Within r²SCAN+rVV10, a surface O atom (bonded to 3 Hf, and to Hf of the adsorbate; 1.3 Å below the adsorbate-free surface's top heavy atom) beside the adsorbed product of the step O-H* + Hf(OiPr)4 → O-Hf(OiPr)3* + iPrOH on hydroxylated monoclinic HfO2(-111), with 2.3 terminal OH and 2.3 bridging OH per nm² (coverage 0.76 per nm²) (remark: the product may have lower forms) is found to have a shortest O-Hf bond distance of 2.20 Å, a longest O-Hf bond distance of 2.26 Å and a r(O_surf–Hf_ads) of 2.15 Å.
Within r²SCAN + one-dimensional multiphonon theory with HSE06 coupling, the Pt_Ga defect in beta-Ga2O3 (on the Ga site with 6 O neighbours at a mean 2.00 Å, net spin 1 μB at charge 0 and 0 μB at charge -1) (remark: one charge would lose its carrier to a band; such values missed their lab check badly, and real capture can be far faster) is found to have an electron-capture cross section of the 0 charge state at room temperature, direct multiphonon process of 1.4e-23 cm².
Within binary-encounter-Bethe (BEB) theory on Hartree-Fock orbitals with an ωB97M-V threshold, gaseous IrI2 (name: iridium diiodide) (remark: not checked against measurements; Hartree-Fock's electronic state may differ from DFT's) is found to have a ⟨σ_ion v⟩ for Maxwellian electrons at kT_e = 2 eV of 6.8e-16 m³/s, a ⟨σ_ion v⟩ for Maxwellian electrons at kT_e = 3 eV of 5.1e-15 m³/s, a ⟨σ_ion v⟩ for Maxwellian electrons at kT_e = 5 eV of 2.9e-14 m³/s and a ⟨σ_ion v⟩ for Maxwellian electrons at kT_e = 10 eV of 1.3e-13 m³/s.
An In atom (bonded to 5 O; 3.80 Å from the defect) at interstitial H (charge -1; as H on metal; nearest metals Ga at 1.6 Å, Zn at 2.0 Å, Ga at 2.6 Å, Ga at 2.9 Å and Ga at 3.0 Å) in a-In–Ga–Zn–O with cation ratio In:Ga:Zn = 1:3:2 was studied in r²SCAN (remark: such values missed their lab check, which had only other elements; a learned potential made the glass; usually not the lowest form at this charge), where its ¹¹⁵In NQCC (C_Q) equals 389 MHz and its asymmetry ηQ of the quadrupole coupling tensor equals 0.58.
An O atom (bonded to 1 In and 2 Ga at 1.89 to 2.06 Å) in a-In–Ga–Zn–O with cation ratio In:Ga:Zn = 4:1:1 (defect-free, quenched sample 2) was studied in HSE06 on r²SCAN geometries (remark: such values missed their lab check; a learned potential made the glass; the sign means little, as η is near 1), where its C_Q(¹⁷O) equals -4.80 MHz.
Al(acac)(CH3CH(CH2)CH3)2 on the mixed Al/Ni termination of NiAl(110) (acac: acetylacetonate) was studied in detailed balance with unit sticking on r²SCAN+rVV10//rev-vdW-DF2 (remark: the same calculation in rev-vdW-DF2 missed its lab check on binding energies), where its desorption rate constant at 200 °C, log10(k/s⁻¹) equals 6.0, its desorption rate constant at 300 °C, log10(k/s⁻¹) equals 8.7 and its desorption rate constant at 400 °C, log10(k/s⁻¹) equals 10.6.
Within ωB97M-V/C-PCM//B3LYP-D4, the wet-etch step in which HF and H3O⁺ in water jointly break the Ge-O bond of the GeO2 cluster model Ge(OH)F2-OGe(OH)3 (3 further explicit waters, etchant at 1 mol/L, its parts already together, associative path) (remark: this method missed its lab check; the change with temperature is unreliable) is found to have a log10(k_Eyring/s⁻¹) per bond at 80 °C with 1 mol/L pre-associated etchant of 3.3.
Within LAK with a full core hole on r²SCAN geometries, an O atom (neighbours Zn at 1.91 Å (which has 4 O), Zn at 1.91 Å (4 O), Zn at 1.94 Å (4 O), Zn at 2.05 Å (5 O)) in amorphous indium zinc oxide with an atomic In:Zn ratio of 1:3 (defect-free, quenched sample 4, 1 eV broadening, energy scale calibrated to ZnO's measured peak) (remark: such values missed their lab check; a learned potential made the glass) is found to have an O K-edge onset energy (σ = 0.25 Mb) of 532.42 eV, an O K-edge XAS intensity-weighted average energy (IWAE, 528–548 eV) of 538.73 eV, an oxygen K-edge absorption peak energy (1st of 3 peaks) of 534.6 eV, a hν at the 2nd of 3 O K-edge absorption maxima of 536.4 eV and an oxygen K-edge NEXAFS peak position (3rd peak out of 3) of 543.1 eV.